Simulation summary

HSE06 run on 3C-SiC (F-43m), Cr on Si's site, 3C polytype, charge 0, spin 1, about Td symmetry, nucleus: Cr with 4 C at 1.95 Å, part of the defect and with the most spin (remark: not checked against measurements) finished: quadrupole coupling eQVzz/h of ⁵³Cr = 0.00 MHz
DD-PBE0 on HSE06 geometries run on c-BN, Cr dopant on a B site (CrB), charge -2, spin 5/2, about Td symmetry, nucleus: Cr with 4 N at 1.88 Å, part of the defect and with the most spin (remark: not checked against measurements) finished: quadrupole coupling eQVzz/h of ⁵³Cr = 0.00 MHz